rev-vdW-DF2 run on an adlayer of CH on Si-terminated IrSi(011) (axes b < a < c), 1.57 nm² cell (remark: the surface itself rearranges; lies above a mixture of thinner and denser layers in rev-vdW-DF2) finished: work function (2.5 per nm²) = 4.67 eV, mean Bader charge per adsorbate (2.5 per nm²) = -0.95 e, work function (5.1 per nm²) = 4.43 eV, mean Bader charge per adsorbate (5.1 per nm²) = -1.03 e
r2SCAN meta-GGA run on monoclinic hafnium zirconate (space group Pc), complex formed by Si substituting for Hf and N substituting for O, ferroelectric orthorhombic phase with alternating (001) planes of Hf and Zr, q = -1, at the O site neighboring 2 Hf at 2.12–2.24 Å and 2 Zr at 2.15–2.26 Å (remark: such values missed their lab check, which had only other elements; the frozen core may make Hf's shifts 10 to 20% too large) finished: initial-state Hf 4f binding-energy shift from the perfect crystal (one atom 3.0 Å from the defect's centre) = -0.45 eV
r2SCAN+rVV10 run on Mo(110)-supported Bi5 cluster, lowest-energy structure found, unreacted with the surface (remark: this method missed its lab check; a larger cell may hold a lower, longer shape) finished: binding energy per atom against isolated adatoms (positive if bound) = -0.12 eV, energy to detach one atom as an isolated adatom = -0.07 eV, binding energy per atom against free atoms (positive if bound) = 4.27 eV, energy to split into adsorbed clusters of 3 and 2 atoms = -0.13 eV
a collision-limit estimate on ωB97M(2)//PBE0-D3(BJ) run on gas-phase reaction WOCl4(NH3) → WOCl4 + NH3 (remark: not checked against measurements) finished: log10 of an upper bound on the high-pressure rate constant in s⁻¹ (200 °C) = 5.8, log10 of an upper bound on the high-pressure rate constant in s⁻¹ (300 °C) = 7.6, log10 of an upper bound on the high-pressure rate constant in s⁻¹ (400 °C) = 8.9
ωB97M-V//ωB97X-D3(BJ) run on gaseous Mo(NtBu)2(NMe2)2, name: bis(tert-butylimido)bis(dimethylamido)molybdenum finished: change in the cation's energy on relaxing from the neutral's geometry = -0.15 eV
PBE0-D3(BJ)/SMD//B3LYP-D4 run on Si–O bond cleavage in SiH2(OSiH3)–OSiH3 (HSQ cluster model) by H3PO4 in aqueous solution, associative pathway, 3 additional explicit waters, etchant concentration 1 mol/L (remark: this method missed its lab check) finished: Gibbs energy of the reactant complex relative to the separated reactants (25 °C) = 28.5 kJ/mol, Gibbs energy of the first transition state relative to the separated reactants (Si-O forms, 25 °C) = 64.1 kJ/mol, Gibbs energy of the first intermediate relative to the separated reactants (adduct, 25 °C) = 59.8 kJ/mol, Gibbs energy of the second transition state relative to the separated reactants (H transfer, 25 °C) = 61.9 kJ/mol, Gibbs energy of the second intermediate relative to the separated reactants (adduct, 25 °C) = 60.4 kJ/mol, Gibbs energy of the product complex relative to the separated reactants (25 °C) = 32.6 kJ/mol
harmonic transition-state theory on optB88-vdW//rev-vdW-DF2 run on CH3CH2I* → CH3CHI* + H* on Ru(0001) (remark: the same calculation in rev-vdW-DF2 missed its lab check on barriers; only an estimate, as no saddle converged; further bonds break past the saddle) finished: log10 of the forward rate constant in s⁻¹ (200 °C) = -1.9, log10 of the forward rate constant in s⁻¹ (300 °C) = 0.7, log10 of the forward rate constant in s⁻¹ (400 °C) = 2.5, log10 of the reaction probability per collision from the gas (300 °C) = -3.6
PBEsol (partly with r2SCAN force constants) + T-matrix and Boltzmann transport run on diamond cubic elemental silicon (space group Fd-3m), substitutional Zr atom, 1×10²⁰ cm⁻³ neutral defects, Zr displaced from the lattice site after relaxation (remark: the same calculation in r2SCAN missed its lab check; from a small supercell, whose images affect the defect strongly) finished: mean phonon-defect scattering rate (1 THz) = 0.57 ns⁻¹, mean phonon-defect scattering rate (1.5 THz) = 4.0 ns⁻¹, mean phonon-defect scattering rate (2 THz) = 30 ns⁻¹, mean phonon-defect scattering rate (3 THz) = 220 ns⁻¹, mean phonon-defect scattering rate (4 THz) = 160 ns⁻¹, mean phonon-defect scattering rate (6 THz) = 150 ns⁻¹
LAK on r2SCAN geometries run on low-density a-InGaZnO4 (ρ = 5.24 g/cm³), O atom (of a hydroxyl; neighbours Zn at 1.98 Å (which has 4 O), In at 2.15 Å (5 O), In at 2.31 Å (4 O); H at 0.967 Å; 0.97 Å from the defect) at interstitial H (charge -1; as a hydroxyl; nearest metals Zn at 2.5 Å, In at 2.7 Å, In at 2.7 Å, Zn at 3.1 Å and In at 3.3 Å) (remark: such values missed their lab check; a learned potential made the glass; it may ionize in a larger cell; metals trap two of the electrons, and in HSE06 such forms are almost never as stable as charge +1; includes a lasting rearrangement of the glass) finished: quadrupole coupling C_Q of ¹⁷O = -6.99 MHz, field-gradient asymmetry η = 0.25
r2SCAN+rVV10 run on tungstenite (tungsten(IV) sulfide) (space group P6_3/mmc), Au substituting for W (remark: this charge state isn't settled) finished: distance from the Au atom to its nearest neighbour, S (charge -2) = 2.34 Å, displacement of the Au atom from the lattice site (charge -2) = 0.51 Å
harmonic transition-state theory on r2SCAN+rVV10//rev-vdW-DF2 run on H atom transfer from adsorbed SiHI2 to the Si-terminated (112) surface of tetragonal WSi2, leaving SiI2* (remark: the same calculation in rev-vdW-DF2 missed its lab check on barriers; no saddle, as the path falls straight to the products) finished: log10 of the forward rate constant in s⁻¹ (200 °C) = 8.9, log10 of the forward rate constant in s⁻¹ (300 °C) = 9.4, log10 of the forward rate constant in s⁻¹ (400 °C) = 9.8
ωB97M-V//ωB97X-D3(BJ) run on BF(OH)⁺ + OH dissociation channel of isolated BF(OH)2⁺ (remark: not checked against measurements) finished: dissociation energy at 0 K = 1.71 eV
one-shot HSE06 on r2SCAN+rVV10 orbitals and geometries run on freestanding (110)-oriented tetragonal ZrO2 (P42/nmc) thin film with a thickness of 6 cation layers, indexing cell 3.6 Å × 3.6 Å × 5.2 Å, H2O uptake of 3 per 26 Å² per side (remark: not checked against measurements; some molecules are loosely bound and turn easily; sensitive to the arrangement of H) finished: change in ionisation energy from the bare film (from the bulk band edge, mean of both faces) = -1.92 eV
r2SCAN meta-GGA run on amorphous In-Ga-Zn oxide (In:Ga:Zn = 10:1:1), In atom (bonded to 6 O; 3.55 Å from the defect) at interstitial H (charge -1; as H on metal; nearest metals In at 1.8 Å, In at 1.8 Å, In at 3.2 Å, In at 3.3 Å and In at 3.5 Å) (remark: not checked against measurements; a learned potential made the glass; usually not the lowest form at this charge; includes a lasting rearrangement of the glass; without the cell's charged background, about 0.2 eV higher per unit of positive charge; with the core hole its sign may differ) finished: initial-state In 1s binding-energy shift (relative to its element's mean in the defect-free film) = -0.07 eV, initial-state In 1s binding-energy shift (relative to the same atom without the defect) = -0.35 eV
LC-ωPBE-D3(BJ)/SMD//B3LYP-D4 run on the aqueous oxidation of the Si-Si bond of Si(SiH3)F2-SiH3 (a cluster model of silicon) by H2O2 with HCl, 3 further explicit waters, etchant at 1 mol/L, its parts already together, multistep oxidation (remark: this method missed its lab check) finished: Gibbs energy barrier at 25 °C (largest rise from the reactants or any minimum reached first) = 92.7 kJ/mol, log10 of the Eyring rate per bond in s⁻¹ (25 °C, 1 mol/L of preassociated etchant) = -3.4
DFT (PBEsol) run on a-SiO2 with 4.1 surface OH sites per nm², band of the bend of SiH bonded to two Cl and O (mixed with the skeletal bend at SiH bonded to two Cl and O; the higher in wavenumber of 2 such; one mode per cell) at the reacting site before the step O-SiHCl2* + H2O → O-SiHCl(OH)* + HCl (earlier: SiHCl3 binds at O-H and loses Cl as HCl), 1.5 nm² per periodic cell (remark: not checked against measurements; one small patch, and a learned potential made the glass) finished: infrared intensity (per cell, field normal to the surface) = 7.7 km/mol